| Formula | Space group | Theory | Result |
|---|---|---|---|
| PuTl2KBr6 | P21/c, No. 14 | r2SCAN+U | number of 3p electrons per potassium atom in filled states 6.0; occupied K 3p band center relative to the valence band maximum -12.76 eV; number of 6s electrons per thallium atom in filled states 2.0; occupied Tl 6s band center relative to the valence band maximum -3.81 eV; number of 6p electrons per thallium atom in filled states 0.7; number of 6d electrons per plutonium atom in filled states 1.9 |
| MoSb4O12 | I4/mmm, No. 139 | r2SCAN+U | number of 2p electrons per oxygen atom in filled states 5.0; occupied O 2p band center relative to the valence band maximum -2.54 eV |
| Ni8As2P | C2/m, No. 12 | DFT (r2SCAN) | number of 3d electrons per nickel atom in filled states 8.9; occupied Ni 3d band center relative to the Fermi level -2.05 eV; number of 4s electrons per arsenic atom in filled states 1.6; occupied As 4s band center relative to the Fermi level -12.94 eV; number of 4p electrons per arsenic atom in filled states 3.8; occupied As 4p band center relative to the Fermi level -5.58 eV |
| Ta2LaO5N | Pc, No. 7 | DFT (r2SCAN) | number of 2p electrons per oxygen atom in filled states 4.9; occupied O 2p band center relative to the valence band maximum -3.30 eV; number of 2p electrons per nitrogen atom in filled states 4.1; occupied N 2p band center relative to the valence band maximum -1.53 eV |
| PuTe2O6 | P21/c, No. 14 | r2SCAN+U | number of 5p electrons per tellurium atom in filled states 1.9; occupied Te 5p band center relative to the valence band maximum -4.18 eV; number of 2p electrons per oxygen atom in filled states 4.9; occupied O 2p band center relative to the valence band maximum -2.64 eV |
| Pb3Ag2Br8 | C2/m, No. 12 | r2SCAN+rVV10 | number of 4d electrons per silver atom in filled states 9.9; occupied Ag 4d band center relative to the valence band maximum -2.22 eV; number of 6s electrons per lead atom in filled states 2.0; occupied Pb 6s band center relative to the valence band maximum -6.60 eV; number of 6p electrons per lead atom in filled states 1.4; number of 4p electrons per bromine atom in filled states 5.4 |
| Rb3ScB2O6 | P-3m1, No. 164 | DFT (r2SCAN) | number of 2p electrons per oxygen atom in filled states 5.1; occupied O 2p band center relative to the valence band maximum -2.69 eV |
| HPTeO5 | P-1, No. 2 | DFT (r2SCAN) | number of 5p electrons per tellurium atom in filled states 1.7; occupied Te 5p band center relative to the valence band maximum -7.26 eV; number of 2p electrons per oxygen atom in filled states 4.9; occupied O 2p band center relative to the valence band maximum -4.54 eV |
| CaMo3B4O12 | C2, No. 5 | r2SCAN+U | number of 4d electrons per molybdenum atom in filled states 3.9; occupied Mo 4d band center relative to the valence band maximum -3.21 eV; number of 2p electrons per boron atom in filled states 1.0; occupied B 2p band center relative to the valence band maximum -6.13 eV; number of 2p electrons per oxygen atom in filled states 5.0; occupied O 2p band center relative to the valence band maximum -4.55 eV |
| NaBaAgSnSe4 | I-4 | r2SCAN+rVV10 | number of 5p electrons per tin atom in filled states 2.1; number of 4p electrons per selenium atom in filled states 4.9; occupied Se 4p band center relative to the valence band maximum -2.57 eV |
| AlIrCoZr | F-43m, No. 216 | DFT (r2SCAN) | number of 4d electrons per zirconium atom in filled states 3.1; occupied Zr 4d band center relative to the Fermi level -3.11 eV; number of 3d electrons per cobalt atom in filled states 7.8; occupied Co 3d band center relative to the Fermi level -2.16 eV; number of 5d electrons per iridium atom in filled states 8.0; occupied Ir 5d band center relative to the Fermi level -3.33 eV |
| CuAgZn6 | Pmm2 | DFT (r2SCAN) | number of 3d electrons per copper atom in filled states 9.8; occupied Cu 3d band center relative to the Fermi level -3.45 eV; number of 4d electrons per silver atom in filled states 9.8; occupied Ag 4d band center relative to the Fermi level -5.74 eV; number of 3d electrons per zinc atom in filled states 10; occupied Zn 3d band center relative to the Fermi level -7.93 eV |
| Lu5As2O10Cl | C2/m, No. 12 | DFT (r2SCAN) | number of 4p electrons per arsenic atom in filled states 1.7; occupied As 4p band center relative to the valence band maximum -4.39 eV; number of 2p electrons per oxygen atom in filled states 4.9; occupied O 2p band center relative to the valence band maximum -3.17 eV; number of 3p electrons per chlorine atom in filled states 5.5; occupied Cl 3p band center relative to the valence band maximum -2.30 eV |
| ZrC5H5Br3 | P-1, No. 2 | r2SCAN+rVV10 | number of 4d electrons per zirconium atom in filled states 2.5; number of 2p electrons per carbon atom in filled states 3.1; number of 1s electrons per hydrogen atom in filled states 0.7; occupied H 1s band center relative to the valence band maximum -6.05 eV; number of 4p electrons per bromine atom in filled states 5.4; occupied Br 4p band center relative to the valence band maximum -2.00 eV |
| AgCsCl4 | C2/c, No. 15 | r2SCAN+rVV10 | number of 5p electrons per cesium atom in filled states 6.0; occupied Cs 5p band center relative to the valence band maximum -5.76 eV; number of 4d electrons per silver atom in filled states 9.2; occupied Ag 4d band center relative to the valence band maximum -3.79 eV; number of 3p electrons per chlorine atom in filled states 5.5; occupied Cl 3p band center relative to the valence band maximum -1.22 eV |
| InTaTi2 | P4/mmm, No. 123 | DFT (r2SCAN) | number of 5p electrons per indium atom in filled states 2.5; occupied In 5p band center relative to the Fermi level -2.60 eV |